TASK on r²SCAN geometries gives InGaZnO4 (R3m) with Ge on 4% of the Zn sites (4.9×10²⁰ cm⁻³) (crystal with Ga and Zn in separate layers, periodic array of neutral dopants, at the undoped r2SCAN lattice, no spin-orbit coupling) (remark: not checked against measurements) a ratio of free-electron concentration to dopant concentration of 2.
LAK on r²SCAN geometries predicts that AlSb (F-43m) with Te replacing 3.12% of the Sb atoms (5.4×10²⁰ cm⁻³) (periodic array of neutral dopants, at the undoped r2SCAN+rVV10 lattice, no spin-orbit coupling) (remark: not checked against measurements) has a ratio of free-electron concentration to dopant concentration of 1.
TASK on r²SCAN geometries gives AlSb (F-43m) with Te replacing 1.56% of the Sb atoms (2.7×10²⁰ cm⁻³) (periodic array of neutral dopants, at the undoped r2SCAN+rVV10 lattice, no spin-orbit coupling) (remark: not checked against measurements) a ratio of free-electron concentration to dopant concentration of 1.
HSE06 on r²SCAN geometries gives Se-doped BP (F-43m, 6.25% of P sites substituted, 2.7×10²¹ cm⁻³) (periodic array of neutral dopants, at the undoped r2SCAN lattice, no spin-orbit coupling) (remark: not checked against measurements) a ratio of free-electron concentration to dopant concentration of 1 and a theoretical Eg (undoped host) of 1.962 eV.
HSE06 on r²SCAN geometries gives cubic diamond (Fd-3m) with 3.12% substitution of C by As (dopant density 5.5×10²¹ cm⁻³) (periodic array of neutral dopants, at the undoped r2SCAN lattice, no spin-orbit coupling) (remark: not checked against measurements) a ratio of free-electron concentration to dopant concentration of 1 and a theoretical Eg (undoped host) of 5.296 eV.
r2SCAN meta-GGA predicts that iodine-doped R3m InGaZnO₄ with a dopant concentration of 1.4×10²¹ cm⁻³ (2.78% of the oxygen sites) (crystal with Ga and Zn in separate layers, periodic array of neutral dopants, site beside 1 Ga and 3 Zn, at the undoped r2SCAN lattice, no spin-orbit coupling) (remark: not checked against measurements) has a ratio of free-electron concentration to dopant concentration of 1.